Calculated properties

NiMg₂O₃ (space group Immm) by r²SCAN+U => E_form -2.45 eV atom⁻¹
Ta₉C₅ (space group R3̄m) by DFT (PBEsol) => E_form -0.65 eV atom⁻¹
TcVSi (space group P6̄2m) by r2SCAN meta-GGA => E_form -0.56 eV atom⁻¹
V₄SrK₂O₁₂ (space group P4/nbm) by r2SCAN meta-GGA => E_form -2.69 eV atom⁻¹